r²SCAN+rVV10 run on C15H14BrNO4 [P1] finished: second-order elastic constant C45 = 1.6 GPa, second-order elastic constant C46 = -2.8 GPa, second-order elastic constant C56 = 1.1 GPa
r2SCAN meta-GGA run on ZnGa5Al6 [C2/m] finished: second-order elastic constant C11 = 93.3 GPa, second-order elastic constant C12 = 60.0 GPa, second-order elastic constant C13 = 67.7 GPa, second-order elastic constant C22 = 95.4 GPa, second-order elastic constant C23 = 73.3 GPa, second-order elastic constant C33 = 94.6 GPa
r²SCAN+rVV10 run on BaAuSe3 [P21/m] (remark: elastically unstable) finished: second-order elastic constant C44 = 9.9 GPa, second-order elastic constant C55 = 6.8 GPa, second-order elastic constant C66 = -2.3 GPa, second-order elastic constant C15 = -1.1 GPa, second-order elastic constant C25 = -6.7 GPa, second-order elastic constant C35 = -11.6 GPa
r2SCAN meta-GGA run on β-BaP2O6 finished: second-order elastic constant C11 = 133 GPa, second-order elastic constant C12 = 32.3 GPa, second-order elastic constant C13 = 25.3 GPa, second-order elastic constant C22 = 76.3 GPa, second-order elastic constant C23 = 22.8 GPa, second-order elastic constant C33 = 83.5 GPa